Calculated properties

DFT-r2SCAN gives ScUO4 (space group I41/amd) a magnetic moment per atom of 0.17 μB/atom.
r²SCAN+rVV10 gives arsenic (space group R3, rhombohedral) a magnetic moment per atom of 0.00 μB/atom.
DFT-r2SCAN predicts that GeAs (space group C2/m) has a magnetic moment per atom of 0.00 μB/atom.
r²SCAN+rVV10 predicts that IrTeI (space group Pnma, orthorhombic) has a magnetic moment per atom of 0.00 μB/atom.
DFT-PBE predicts that LiGaGe (space group F-43m, cubic) has a magnetic moment per atom of 0.00 μB/atom.
r²SCAN+rVV10 predicts that La$_{2}$GeAs (space group Cmcm, orthorhombic) has a magnetic moment per atom of 0.00 μB/atom.
DFT-r2SCAN predicts that SrSn$_{2}$As$_{2}$ (space group P-3m1, trigonal) has a magnetic moment per atom of 0.00 μB/atom.
DFT-r2SCAN predicts that K$_{2}$LiAlH$_{6}$ (space group P6$_{3}$mc, hexagonal) has a magnetic moment per atom of 0.00 μB/atom.
r²SCAN+U gives hexagonal Ba2 Cr1 O6 Ru1 (space group P63mc) a magnetic moment per atom of 0.00 μB/atom.
r²SCAN+D4 gives lutetium oxybromide (space group P4/nmm, tetragonal) a magnetic moment per atom of 0.00 μB/atom.
DFT-r2SCAN predicts that TiTc$_{2}$O$_{6}$ (space group P4$_{2}$/mnm, tetragonal) has a magnetic moment per atom of 0.00 μB/atom.
DFT-r2SCAN predicts that potassium chromium disulfide (space group Fd-3m, cubic) has a magnetic moment per atom of 0.75 μB/atom.
DFT-r2SCAN predicts that Tb$_{3}$ScS$_{6}$ (space group R3, rhombohedral) (remark: 4f moments left out) has a magnetic moment per atom of 0.00 μB/atom.
r²SCAN+rVV10 gives CoMnI (space group F-43m, cubic) a magnetic moment per atom of 1.66 μB/atom.
HSEsol predicts that tetragonal Cs1 I4 In1 (space group I41/a) has a magnetic moment per atom of 0.00 μB/atom.
DFT-HSE06 gives LiMgPdSb (space group F-43m, cubic) a magnetic moment per atom of 0.00 μB/atom.
DFT-PBE predicts that orthorhombic Ni2 Sm1 Zn1 (space group Pmma) (remark: 4f moments left out) has a magnetic moment per atom of 0.00 μB/atom.
r²SCANh gives BaGe$_{2}$S$_{5}$ (space group C2, monoclinic) a magnetic moment per atom of 0.00 μB/atom.
DFT-r2SCAN predicts that BaLa$_{2}$ZrO$_{6}$ (space group R-3, rhombohedral) has a magnetic moment per atom of 0.00 μB/atom.
DFT-HSE06 gives BiPdO$_{2}$I (space group Cmcm, orthorhombic) a magnetic moment per atom of 0.00 μB/atom.
DFT-PBE predicts that MnPdAs (space group F-43m) has a magnetic moment per atom of 1.36 μB/atom.
r²SCAN+U+rVV10 predicts that WIBr2 (space group Cmcm) has a magnetic moment per atom of 0.00 μB/atom.
DFT-HSE06 gives TiNbF8 (space group Cmmm) a magnetic moment per atom of 0.00 μB/atom.
DFT-r2SCAN gives Zr$_{2}$Nb$_{5}$C$_{2}$ (space group P4/nmm, tetragonal) a magnetic moment per atom of 0.00 μB/atom.